According to r²SCAN, hafnium diffusion in bulk face-centered cubic rhodium (remark: this method missed its lab check) has an energy of Hf in the substitutional position above its ground-state configuration there of 0.00 eV and an energy of the Hf_Rh–V_Rh pair relative to the most stable Hf state there of 1.67 eV.